Simulation summary

We ran LAK on titanium dioxide (Pnma) (remark: doubtful: it includes the strain energy of another functional's geometry) and found that its formation energy is -3.34 eV per atom. Experiment gives TiO2 (rutile, P42/mnm) a formation enthalpy of -3.2639 eV/atom (298 K, internally consistent dataset, optimised value).

When the neutral vanadium vacancy (5-fold site) in vanadium(V) oxide (Pnma) (supercell size: 28 atoms, chemical potential limit: O-rich) is calculated with DFT-PBE, the formation energy E_f is 3.85 eV.

We ran AM05 on fluorite-type cobalt disilicide and found that its average DOS within approximately ±0.2 eV of the Fermi level is 0.343 states/eV per atom and its ⟨vF⟩ is 7.493 10⁵ m/s.

When Bi substituting for Sn in SnGeSb2 (I-42d) (12.5% Bi) is calculated with DFT (LDA) (remark: doubtful: the k-mesh, or the interpolation on it, may be too coarse), the average DOS within approximately ±0.4 eV of the Fermi level is 0.473 states/eV per atom.

We ran r2SCAN+rVV10 on the (1 1 0) facet of W₆C₅ (C2/m) (film thickness 8.7 Å) and found that its average DOS within approximately ±0.2 eV of the Fermi level is 0.327 states/eV per atom.

When GdTl₃ (Pm3̄m) is calculated with DFT-PBEsol, the total magnetic moment per atom is 1.82 μ_B/atom.

When the (101̄0) facet of tungsten mononitride (P6₃mc) (film thickness 5.0 Å) is calculated with DFT-PBEsol, the workfunction is 5.01 eV. As measured, WN (phase not stated) has a work function of 5 eV.

We ran PET-MAD-S 1.6 (machine-learned potential) on the (001) surface of TaW6 (C2/m) (21.0 Å film) and found that its surface energy σ is 3.92 J m⁻².

We ran DFT (LDA) on the (0 1 0) facet of AlBNP (Cm) (film thickness 7.7 Å) (remark: doubtful: it includes the strain energy of another functional's geometry) and found that its surface energy σ is 1.01 J m⁻².

We ran SevenNet-l3i5 (machine-learned potential) on the (112̄0) facet of zirconium carbosulfide MAX phase (film thickness 6.8 Å) and found that its surface energy σ is 1.68 J m⁻².

When a neutral H interstitial in Ti2CN (Pmmn) (32-atom cell, from the pure elements) is calculated with DFT-PBEsol, the formation energy E_f is 1.31 eV.

When the (0 1 0) facet of NbMo₂ (Fmmm) (film thickness 6.8 Å) is calculated with DFT-PBEsol, the average nearest-neighbor distance ⟨dNN⟩ is 2.700 Å, the height difference between the highest and lowest nuclei in the film is 4.601 Å and the shortest nearest-neighbor distance is 2.667 Å.

When the (11-20) surface of Zr4C3N (R-3m) (5.0 Å film) is calculated with DFT-PBE, the surface energy σ is 3.23 J m⁻².

We ran PET-OMat-S (machine-learned potential) on Pt2Bi3P (P21) and found that its compression modulus is 89 GPa.

When the (1 1 0) facet of cubic diamond (carbon) (H-capped slab of thickness 8.8 Å) is calculated with r2SCAN+rVV10, the electron affinity (EA) is 0.71 eV.

We ran rev-vdW-DF2 on the neutral molybdenum vacancy (next to 2 S and 4 Se) in ordered MoS₀.₅Se₁.₅ (Imm2) (24-atom supercell) and found that its calculated largest energy gap near the Fermi level is 0.311 eV and its calculated energy gap between occupied and unoccupied states is 0.000 eV.

We ran DFT-PBEsol on the (0 1 0) facet of CoFe (Cmmm) (film thickness 4.0 Å) and found that its surface energy σ is 2.56 J m⁻².

When carbon substituting for nitrogen (site 1 of 2) in beta-silicon nitride (1 out of 24) is calculated with DFT (r2SCAN), the energy of substitution is 3.51 eV.

We ran PET-MAD-S 1.6 (machine-learned potential) on the (0 0 1) facet of rutile germania (P4₂/mnm) (film thickness 7.2 Å) and found that its surface energy σ is 2.38 J m⁻².

When germanium substituting for arsenic (next to 4 Ga) in ordered In₀.₅Ga₀.₅P₀.₅As₀.₅ (R3m) (1 out of 8) is calculated with SevenNet-l3i5+D3(BJ) (machine-learned potential), the energy of substitution is 0.79 eV.

We ran DFT-PBEsol on SrPbZrTiO6 (Pmm2) and found that its harmonic average of the effective mass of holes over crystal directions is 0.545 mₑ.

When InGaAlBSb₄ (Cm) is calculated with PET-MAD-S 1.6 (machine-learned potential), the G_Hill is 31.08 GPa, the isotropic Young's modulus in the Voigt–Reuss–Hill (VRH) scheme is 78.29 GPa, the largest normal-mode wavenumber at the simulation cell's Brillouin-zone center is 488.0 1/cm, the ΔE_mix vs. Cm InGaAl₂Sb₄ and Cm InGaB₂Sb₄ is 38.29 meV/atom, the νH is 0.259 and the estimated Vickers hardness (empirical correlation) is 4.694 GPa.

We ran DFT-PBE on a sheet of NbWTe2Se2 and found that its calculated bandgap is 0.00 eV.

We ran DFT-PBE on a (112̄0) slab of PtNiAl₃ (≈8-Å-thick layer) and found that its average DOS within approximately ±0.2 eV of the Fermi level is 0.348 states/eV per atom.